Simulation summary

orthorhombic Ni3Zn3Ge2 (space group Pmm2, no. 25); DFT (LDA) (remark: doubtful: it includes the strain energy of another functional's geometry); heat of formation -0.12 eV per atom